PBE+D3(BJ) predicts that Hf2S8TiZr [P2/m] has a mean distance from Hf to its 6 nearest neighbours of 2.532 Å and a mean distance from Ti to its 6 nearest neighbours of 2.454 Å.
PBEsol gives Pb4HfSnSb2O13 [Cm] a mean distance from Hf to its 6 nearest neighbours of 2.066 Å and a mean distance from Sn to its 6 nearest neighbours of 2.072 Å.
PBE+D3(BJ) gives HfZrPt2Se8 [C2/m] a mean distance from Hf to its 6 nearest neighbours of 2.661 Å and a mean distance from Zr to its 6 nearest neighbours of 2.682 Å.
PBE predicts that HfLa2O7Zr [Imma] has a mean distance from Hf to its 6 nearest neighbours of 2.104 Å.
PBEsol gives Hf3O8Ti [Immm] a mean distance from Hf to its 6 nearest neighbours of 2.070 Å.
PBEsol gives Ge4HfO16Si2Zr [C2/m] a mean distance from Hf to its 6 nearest neighbours of 2.040 Å and a mean distance from Zr to its 6 nearest neighbours of 2.056 Å.
PBEsol predicts that HfN5Ti2VZr [Imm2] has a mean distance from Hf to its 6 nearest neighbours of 2.178 Å.
PBEsol gives HfNbO6Sr2 [P21/c] a mean distance from Hf to its 6 nearest neighbours of 2.067 Å and a mean distance from Nb to its 6 nearest neighbours of 2.021 Å.